Simulation summary

According to r²SCAN+U, NbFeLi4Te2O12 [P1] has a net magnetization of 0.00 Bohr magnetons per atom. According to r²SCAN+rVV10 shifted to the HSE06 gap, C8H14N2O9 [P2_1] has a refractive index for 589 nm light polarised at an angle of 40° to the a-axis of 1.55, a refractive index at 44° from [001] at a wavelength of 589 nm of 1.64 and a n_b(589 nm) of 1.67.